Simulation summary

Calculations on N2O [Pnma] (+1.12% shear strain between [001] and [100]) with HSE06+D3 (remark: doubtful) yield a harmonic mean of the directional hole effective masses of 3.663 m_0.
With PET-MAD-S 1.6 (machine-learned potential), we obtain for TiBaP2 [R-3m, no. 166] a formation enthalpy of -1.12 eV per atom.